Calculated properties

- Cu2CdSiTe2Se2 [C2], temperature: 300: DFT-r2SCAN lattice contribution to the thermal conductivity at 300 K, maximized over direction (Boltzmann equation, r2SCAN functional) 3.53 W/m·K, isotope-pure κph at T = 300 K, averaged over directions (BTE, r2SCAN) 3.38 W/m·K, 4-phonon to total scattering rate ratio for heat-carrying modes (phonon BTE, r2SCAN, 300 K) 13.7 %, r2SCAN BTE mean free path Λ50 at 50% thermal conductivity accumulation at 300 K 131.4 nm, aa component of the lattice thermal conductivity tensor at 300 K (BTE with r2SCAN force constants) 3.10 W/m·K, lattice contribution to the thermal conductivity along b at 300 K (Boltzmann transport, r2SCAN meta-GGA) 3.51 W/m·K
- TaRuSb [F-43m]: MPB, on r2SCAN with the gap of HSE06 (remark: the shortest wavelength that was tried) lower wavelength bound of a waveguide's anomalous-dispersion regime 1064 nm
- K2GeTe4 [P2_1/c]: DFT-r2SCAN D_calc 4.08 g/cm3, decomposition energy (negative if stable) -6 meV atom⁻¹, cohesive energy of the solid 2.76 eV/atom [experiment: K2GeTe4 (monoclinic): density 4.19 g/cm³ (X-ray density from lattice parameters)]
- ScNbB3 [Cmcm]: DFT-r2SCAN average volume per atom 10.5 Å3/atom
- Ni2GeO4 [Fd-3m], gap: own, wavelength: 413, thickness: 200: r2SCAN+U computed optical absorption edge minus bandgap 0.94 eV, computed Kane energy at the minimum direct band gap 0.00 eV, refractive index at 413 nm 2.24, refractive-index anisotropy at 413 nm 0.011
- CaZnS2 [Pmn2_1]: r2SCAN+rVV10 heat of formation -1.59 eV/atom
- NaSnN [P6_3mc]: r2SCAN+rVV10 computed minimum direct band gap 1.78 eV, computed Eg^SOC 1.49 eV
- NaSrAs [P-62m], (11-20) surface: DFT-r2SCAN (remark: may be polar) surface energy per unit area 0.73 J/m²
- V4As3 [C2/m]: r2SCAN, with independent particles film extinction coefficient at 193 nm 2.23, index of refraction of the film at 193 nm 1.75
- hexagonal GaN: Boltzmann equation in r2SCAN wave-like tunneling fraction of the lattice thermal conductivity at 300 K from the Boltzmann transport equation with r2SCAN 0.00 %, highest-to-lowest directional ratio of lattice thermal conductivity κl at 300 K obtained by solving the BTE with r2SCAN force constants 1.01, smallest eigenvalue of the κL tensor at 300 K (r2SCAN-BTE) 229.96 W/m·K, ⟨Γ/ω⟩ (phonon BTE, r2SCAN, 300 K) 0.20 %, average κL (r2SCAN, 300 K) 230.54 W/m·K [experiment: thermal conductivity 2 W/(cm K) (wurtzite)]
- Sr4BiNTe [I4mm], (101) surface: r2SCAN+rVV10 (remark: may be polar) surface energy per unit area 0.82 J/m²
- Li8CaCd4 [I4/mmm]: DFT-r2SCAN 300 K resistivity of 8-nm-wide square nanowires from r2SCAN, corrected for spin-orbit interaction where applicable 19.0 μΩ·cm, electron transport relaxation time τtr at 300 K (Drude model, r2SCAN, incl. any SOC correction) 8.4 fs, Ziman resistivity ρe-ph at T = 77 K (r²SCAN plus SOC correction, if any) 3.07 μΩ·cm, unscreened plasma frequency (r2SCAN, spin-orbit corrected where applicable) 5.88 eV, relative increase in electron-phonon resistivity with temperature at 300 K in r²SCAN (spin-orbit correction included, if any) 0.360 % per K, r2SCAN electrical resistivity anisotropy ratio (max/min, including any SOC correction) 1.96
- AgCuZnSiTe4 [I-4]: DFT-HSE06 computed minimum direct band gap 1.64 eV, D_calc 5.66 g/cm3, decomposition energy (negative if stable) -14 meV atom⁻¹
- Zr2N(301) surface [P4_2/mnm]: DFT-r2SCAN E_vac − EF 3.09 eV
- La2ZnO4 [Pnma]: strained cells' stresses (r2SCAN) longitudinal modulus used as AMSET input 146 GPa
- Zr5Bi [R32]: r2SCAN, from the optical spectrum free-carrier plasma frequency ωp 2.49 eV
- Pt5Ge [C2/m]: DFT-r2SCAN heat of formation -0.13 eV/atom
- Ca2Ru3Ir2B4 [Fmmm]: r2SCAN, with independent particles film extinction coefficient at 365 nm 1.93, index of refraction of the film at 365 nm 2.67
- LiSr3Tl [Cmcm]: r2SCAN+rVV10 D_calc 4.14 g/cm3, decomposition energy (negative if stable) 22 meV atom⁻¹, cohesive energy of the solid 2.20 eV/atom, DOS at the Fermi level 0.67 per eV per atom
- FeC3O3S(001) surface [P-1], no spin: DFT-r2SCAN ionization energy 6.03 eV
- Sr7ZrN6 [Pbcn]: a photodiode's simulation (drift-diffusion, with HSE06's gap and AMSET on r2SCAN's bands) photodiode f_3dB 3.21 GHz, η × f_3dB 3.21 GHz, saturation photocurrent density 288.3 A/cm², quantum efficiency η at λ = 355 nm 100 %
- LiPd6In8(0001) surface [R-3]: DFT-r2SCAN surface energy per unit area 0.99 J/m²
- BiTi8O7 [Cmmm]: DFT-r2SCAN (remark: the magnetic order is undecided) magnetization M 0.06 μ_B/atom
- Zr2V2C3 [C2/m]: linear response in r2SCAN total EPC strength 0.40